Simulation summary

Cs₂BaSn₂S₄ (010) (C2/m, #12) (4.1 Å film) was studied in DFT-PBEsol, where its specific surface energy equals 0.25 J/m².
A W-for-Nb substitution (W(Nb)) (site 4 of 4) in ZrTaNb₄N₆ (P3m1, #156) (1 in 16) was studied in WC (remark: doubtful: it includes the strain energy of another functional's geometry), where its ΔE_sub equals 2.19 eV.
A Ga-for-B substitution (Ga(B)) in RuB₂ (Pmmn, #59) (25% Ga) was studied in DFT-r2SCAN, where its length of lattice vector a equals 2.931 Å, its cell parameter along the b axis equals 5.127 Å, its lattice parameter c equals 4.246 Å and its relative change in volume per atom equals 18.11 %.
Within MACE-MPA-0 (machine-learned potential), MgPdGa (100) (I4mm, #107) (8.1 Å film) is found to have a specific surface energy of 1.11 J/m².
Within DFT-HSE06, SrSbO₃ (R3, #146) is found to have a theoretical band gap of 3.43 eV.
Y₂VAsO₈ (100) (I4̄m2, #119) (10.6 Å film) was studied in DFT-HSE06, where its theoretical band gap equals 4.85 eV.
A (101) slab of BaCo₂Si₂ (about 11 Å thick (on the ordered crystal's own axes)) was studied in BEEF-vdW, where its density of electronic states g(E) within roughly 0.2 eV on either side of the Fermi level equals 0.504 states/eV per atom.
Co₃Pd₂Ni₃ (P3m1, #156) was studied in MGGAC, where its density of electronic states g(E) within roughly 0.4 eV on either side of the Fermi level equals 0.990 states/eV per atom, its spin polarization around the Fermi energy equals -70.10 % and its maximum local spin moment equals 2.054 Bohr magnetons.
Within SevenNet-l3i5 (machine-learned potential), a neutral Si vacancy defect (v(Si)) in Co₅Si₃ (P6₃/mcm, #193) (32-atom cell, Co-rich) is found to have a ΔE_f of 1.30 eV.
Ru₅Ni₂ (112̄0) (R3̄m, #166) (4.0 Å film) was studied in DFT-HSE06 (remark: doubtful: it includes the strain energy of another functional's geometry), where its specific surface energy equals 2.74 J/m².
TiMoSn (I4/mmm, #139) was studied in r2SCAN+D3(BJ) (remark: doubtful: it includes the strain energy of another functional's geometry), where its formation enthalpy equals -0.18 eV/atom.
An Ir-for-Si substitution (Ir(Si)) (site 1 of 2) in SiO₂ (Ibam, #72) (1 in 12) was studied in DFT-PBEsol, where its total magnetic moment per cell equals 1 Bohr magnetons and its maximum local spin moment equals 0.445 Bohr magnetons.
Within DD-PBE0, a neutral Xe interstitial in Cs2MgFeC6N6 (Fm-3m) (32-atom cell) is found to have a theoretical largest gap near E_F of 6.909 eV and a theoretical occupied-unoccupied gap of 6.909 eV.
Within r2SCAN+D3(BJ), Zn substituting for Al in AlSnO3 (P-31m) (1 in 6) is found to have a total magnetic moment per cell of 1 Bohr magnetons and a maximum local spin moment of 0.161 Bohr magnetons.
Within DFT-PBEsol, KGeVCl₆ (P312, #149) is found to have a lowest optical phonon frequency at Γ (imaginary shown as negative) of 34.20 cm^-1.
The (001) surface of CaPtP (P213) (9.3 Å film) was studied in DFT-PBEsol, where its density of electronic states g(E) within roughly 0.2 eV on either side of the Fermi level equals 0.370 states/eV per atom.